bare wurtzite ZnO(10-10), surface Zn atom (bonded to 3 O, and to O of the adsorbate; level with the adsorbate-free surface's top heavy atom; Zn-O 1.90 to 1.99 Å, Zn-adsorbate O 1.98 Å) beside reacted HCOOH (split into CHO2 (on Zn) and H (on O)), coverage 0.75 per nm²; HSE06 ΔSCF on r2SCAN+rVV10 geometries (remark: its calibration, in a metal, may not carry over; other products may be lower); binding energy Eb of the zinc 2p3/2 level with respect to the vacuum level of the surface without adsorbates (calibrated to one measured line) 1026.18 eV